1. rhombohedral KNbO<sub>3</sub>: HSE06 calculated band gap E<sub>g</sub> 3.6 eV